[PET-OMat-S (machine-learned potential)] Ti5In4Ga (space group P4/mmm, #123): lowest optical phonon frequency at Γ (imaginary shown as negative) = 50.31 cm^-1
[HSE] Pt4CoAl5 (space group P4/mmm, #123), at the lattice parameters of Rh4CoAl5: D(E) averaged from about 0.2 eV below to about 0.2 eV above EF = 0.253 states/eV per atom, near-EF spin polarization = 2.42 %, maximum site-projected spin moment = 1.338 Bohr magnetons
[r²SCAN+D3(BJ)-ATM] C4H2N4S4 (space group C2/c, #15), P = 1.5 GPa: computed min. direct gap = 3.371 eV
[PET-OMat-S (machine-learned potential)] Ta4NbMo5 (space group P4/mmm, #123): volume per atom = 16.9 Å3/atom
[DD-RSH-CAM] α-CO, under uniaxial strain of -1.2% in the [001] direction (remark: doubtful: the cells may differ in a second way, such as a distortion that only some of them made, so their differences needn't come from the stated change): computed min. direct gap = 12.88 eV
[SevenNet-l3i5 (machine-learned potential)] MgCu2ZnO4 (space group C2, #5): bulk modulus = 118 GPa
[WC] Pd3Al (space group Pm-3m): volume per atom = 14.3 Å3/atom
[optB88-vdW+SOC] NpPt (space group Cmcm, #63), biaxially strained by +3% in the (001) plane: D(E) averaged from about 0.2 eV below to about 0.2 eV above EF = 2.768 states/eV per atom, maximum site-projected spin moment = 3.236 Bohr magnetons, maximum absolute m_orb over all atomic sites = 3.226 Bohr magnetons